Simulation summary

PbF2 in R-3m, neutral point defect V_Pb, biaxially strained by -3% in the (111) plane, supercell of 24 atoms, lead-rich
functional: PET-OMat-S (machine-learned potential)
formation enthalpy: 5.23 eV

Al6N5P in P3m1, neutral P-on-N antisite (site 1 of 5), 36-atom cell, from the pure elements
functional: PBE+D3(BJ)
remark: doubtful: it includes the strain energy of another functional's geometry
formation enthalpy: 2.90 eV

t-ZrO2(100) surface, thickness t = 5.4 Å
functional: PBE
surface energy σ: 1.57 J/m2
expt.: ZrO2 (tetragonal, P42/nmc): mean surface energy 0.9 J/m² (nanostructure, surface enthalpy, nanocrystalline samples, area from XRD crystallite size, oxide melt solution calorimetry)

epsilon-TiH2(101) surface in I4/mmm, thickness t = 7.6 Å
functional: PBE
electronic density of states near the Fermi level (within about 0.2 eV): 0.571 states/eV per atom